DFT results

- amorphous InGaZnO4 (cooled at 3 K/ps), O atom (bonded to 1 In, 1 Ga and 2 Zn; 3.78 Å from the defect) at interstitial H (charge +1; as a hydroxyl; nearest metals Zn at 2.3 Å, Ga at 2.4 Å, In at 2.5 Å, In at 2.8 Å and Zn at 3.0 Å): HSE06 on r²SCAN geometries (remark: such values missed their lab check; a learned potential made the glass; includes a lasting rearrangement of the glass) nuclear quadrupole coupling constant C_Q of ¹⁷O -2.69 MHz